Simulation summary

the tetragonal CsO4Br (001) surface in I41/amd (7.4 Å thin film) was studied in r²SCAN, where its calculated band gap equals 4.47 eV.
h-BN was studied in LDA, where its calculated band gap equals 4.01 eV. Experiment gives BN (P63/mmc) a band gap of 5.8 eV (hexagonal (h-BN), reflection).